Calculated properties

With SevenNet-l3i5 (machine-learned potential), we obtain for NbAl5 (Cm) a lowest optical-branch frequency at the BZ center (negative for an imaginary mode) of 112.4 cm⁻¹. Calculations on TaPd2 (Cmcm) (+1.6% biaxial strain in the (001) plane) with MACE-MPA-0 (machine-learned potential) (remark: doubtful) yield a lowest optical-branch frequency at the BZ center (negative for an imaginary mode) of 117.7 cm⁻¹.